Computed values

According to r²SCAN, hexagonal TaZr2B6 [P6/mmm] has a volume per atom of 9.8 Å³ per atom.